RbTlCuBr₆ [P1]; r2SCAN+rVV10; average electron effective mass: 16.00 m_e
RaSnS₃ [Pnma]; r2SCAN+rVV10; theoretical smallest direct gap: 1.37 eV; theoretical E_gap with SO coupling: 1.20 eV
Ni₇Pd₃ [C2/m]; DFT (r2SCAN); volume: 12.0 Å3/atom
RePCl9 [P-1]; r2SCAN+rVV10; formation enthalpy: -0.91 eV per atom